## strontium calcium nitride Sr$_2$CaN in No. 71
r²SCAN+rVV10 results
E$_{exfol}$: 49.8 meV Å⁻²
energy of exfoliation: 242 meV atom⁻¹
single-layer electronic density of states at the Fermi energy: 0.47 per eV per atom
Φ$_{monolayer}$: 2.76 eV
monolayer total magnetic moment: 0.03 μB per formula unit